First-principles data

substitutional B at the Al site 5.5 Å below the Al-terminated γ-TiAl(110) surface, indices of the four-atom cell by rev-vdW-DF2 -> height of B above the clean surface's top atoms -5.57 Å, displacement of B from the lattice site 0.02 Å, distance from B to the nearest Ti 2.69 Å, distance from B to the nearest Al 2.74 Å, Bader charge of B -1.43 e, largest displacement of a host atom 0.16 Å
gas-phase reaction NiCl2(tmeda) → NiCl2 + tmeda, tmeda: tetramethylethylenediamine by a collision-limit estimate on CCSD(T)//PBE0-D3(BJ) (remark: not checked against measurements; the program warned about an electronic state) -> log10 of an upper bound on the high-pressure rate constant in s⁻¹ (200 °C) -11.2, log10 of an upper bound on the high-pressure rate constant in s⁻¹ (300 °C) -6.0, log10 of an upper bound on the high-pressure rate constant in s⁻¹ (400 °C) -2.4
zirconium-doped wurtzite AlN (6.25% of the cation sites) with 2.08% compensating cation vacancies, (0001) film at -1% biaxial strain, one quasi-random Al44Zr3N48 cell by r2SCAN+rVV10 (remark: not checked against measurements) -> lattice constant a 3.117 Å, lattice constant c 4.991 Å
TS of the ligand exchange BCl3(g) + SiH(CH3)3(g) → BHCl2(g) + SiCl(CH3)3(g), singlet path by ωB97X-D3(BJ) -> Si-Cl distance (forming bond) 2.52 Å, Si-Cl Mayer bond order (forming bond) 0.42
AlN, substitutional Mg impurity at the Al site, charge 0, spin 1/2, about C3v symmetry, nucleus: N with 3 Al at 1.91 Å and 1 Mg at 2.25 Å, with the most spin by r2SCAN on HSE06 geometries (remark: in a test radical the isotropic part was over 25% off the all-electron value) -> isotropic ¹⁴N hyperfine coupling a 30.7 MHz, axial ¹⁴N hyperfine coupling b (A∥ = a + 2b) 26.6 MHz
gas-phase reaction Ti(N(CH3)2)4 + C6H5OH → Ti(OC6H5)(N(CH3)2)3 + HN(CH3)2, second reactant: a molecular model of a phenolic hydroxyl; surface modeled: an oxidised carbon mask, or a resist by ωB97X-D3(BJ) -> Ti-O distance (new bond in the first product) 1.86 Å, Ti-O Mayer bond order (new bond in the first product) 0.77, Hirshfeld charge on the Ti in the first product 0.53 e, H-N distance (new bond in the second product) 1.01 Å, H-N Mayer bond order (new bond in the second product) 0.98
ZrO2(-111) (monoclinic, hydroxylated, bridging OH at 4.5 nm⁻²), surface O atom (bonded to 3 Zr, and to Zr of the adsorbate; 0.9 Å below the adsorbate-free surface's top heavy atom) beside the adsorbed product of the step O-Zr(NMe2)3* + O3 → O-Zr(NMe2)2(NMeCH2-OOOH)* (earlier: Zr(NMe2)4 binds at O-H and loses NMe2 as HNMe2), coverage 0.75 per nm² by PBEsol ΔSCF on r2SCAN+rVV10 geometries (remark: its lab check passed, but had no case like this; the product may have lower forms) -> core-level O 1s binding energy (from the vacuum level of the adsorbate-free surface, calibrated to one measured line) 534.72 eV, core-level O 1s binding-energy shift (relative to the substrate's own line) -0.11 eV
the gas-phase abstraction MoCl4 + H → MoCl3 + HCl by ωB97M-V//ωB97X-D3(BJ) (remark: this method missed its lab check on transition metals' reaction enthalpies) -> reaction enthalpy at 298 K -110.5 kJ/mol, Gibbs energy of reaction at 100 °C and 1 bar -127.5 kJ/mol, Gibbs energy of reaction at 200 °C and 1 bar -131.9 kJ/mol, Gibbs energy of reaction at 300 °C and 1 bar -136.1 kJ/mol, Gibbs energy of reaction at 400 °C and 1 bar -140.2 kJ/mol